Computed values

CaTa4O11 (P6322)
functional: r²SCAN+D3(BJ)
ΔHf: -3.2 eV atom⁻¹

monoclinic Rb4NiO4 (C2/m)
functional: DFT (PBEsol)
ΔHf: -1.1 eV atom⁻¹

monoclinic Sb4P2TeS3 (Cm)
functional: r²SCAN+D3(BJ)
ΔHf: -0.2 eV atom⁻¹

orthorhombic TaWN2 (Cmc21)
functional: r²SCAN+D3(BJ)
ΔHf: -0.8 eV atom⁻¹

rhombohedral Hf2ZnC (R-3m)
functional: DFT (r2SCAN)
ΔHf: -0.7 eV atom⁻¹

tetragonal Ti5Se4 (I4/m)
functional: TM
remark: doubtful: it includes the strain energy of another functional's geometry
ΔHf: -1.1 eV atom⁻¹

monoclinic Zn3GeTe2F6 (C2)
functional: DFT (PBEsol)
ΔHf: -1.7 eV atom⁻¹

Ti3Fe2Al (P4/mmm)
functional: DFT (PBEsol)
ΔHf: -0.4 eV atom⁻¹